Simulation summary

r2SCAN + T-matrix and Boltzmann transport gives P on O's site in ZnInGaO4 in R3m (ordered model, (3 Ga + 1 Zn)-coordinated O site, charge +1, P relaxed off the site, no free-carrier scattering, 1e20 defects/cm³) (remark: this method missed its lab check on dopants that give free carriers; the defect's scattering is probably a little low; the real, disordered material conducts heat much less well) a mean defect-induced phonon scattering rate at 0.5 THz of 0.051 ns⁻¹ and a mean defect-induced phonon scattering rate at 1 THz of 0.98 ns⁻¹.